DFT results

Within PBEsol, neutral interstitial O (Oᵢ) in monoclinic Fe₇Ni₂Pt₃ [#10] (24-atom cell) is found to have a density of electronic states g(E) within roughly 0.4 eV on either side of the Fermi level of 0.912 states/eV per atom, a near-EF spin polarization of -21.75 %, a total spin moment per cell of 42.55 μB and a maximum site-projected spin moment of 2.712 μB.